| Formula | Symmetry | System | Method | Remark | E_form [eV] |
|---|---|---|---|---|---|
| NaGeBiTe3 | P3m1, #156 | neutral native germanium interstitial, 24 atoms per supercell, pure elements as reference | PBEsol | doubtful | 2.22 |
| SnSi3 | Pmmn | neutral Sn vacancy, 32-atom cell, Sn-rich | PET-OMat-S (machine-learned potential) | - | 3.00 |
| Ti2Hf2CN3 | R3m, #160 | neutral hafnium-on-titanium antisite defect (next to 6 N), 32 atoms per supercell, pure elements as reference | PBEsol | - | -0.14 |
| BaCuSi | P213 | neutral Si-on-Cu antisite, 24-atom cell, from the pure elements | PBEsol | - | -0.18 |
| Ba2Mg3Al | R-3m | neutral Mg vacancy, 24-atom cell, from the pure elements | MS1 | doubtful: it includes the strain energy of another functional's geometry | 0.83 |
| GaZn2LaGe | P4/nmm, #129 | neutral vacancy on the gallium sublattice, 40 atoms per supercell, pure elements as reference | BLYP | doubtful: it includes the strain energy of another functional's geometry | 0.54 |
| Nb4Hf2CN5 | P3m1, #156 | neutral vacancy on the hafnium sublattice (next to 6 N), 48 atoms per supercell, pure elements as reference | MACE-MPA-0 (machine-learned potential) | - | 3.08 |
| KRb3H4 | Pm-3m, #221 | neutral vacancy on the potassium sublattice, 32 atoms per supercell, pure elements as reference | r2SCAN+D3(BJ)-ATM | - | 3.21 |